In4HgTe3 (space group P2/c) was studied in DFT-r2SCAN, where its average volume per atom equals 30.1 Å³ per atom.